At the DFT-r2SCAN level, Ti$_{4}$Ir$_{5}$Cu intermetallic (P4/mmm, No. 123) shows a C$_{abs}$/V of a small sphere in water (400–700 nm) of 7.6 μm²/μm³ and a C$_{abs}$/V of a small sphere in water (700–1350 nm) of 4.9 μm²/μm³.